Computed values

- TaTiGe2Si2(100) slab [#5], 6.4 Å thick: r²SCAN surface formation energy 1.82 J m-2
- ordered SnSe0.5Te0.5(11-20) slab [#166], 6.6 Å thick: PET-OMAD-S (machine-learned potential) surface formation energy 0.54 J m-2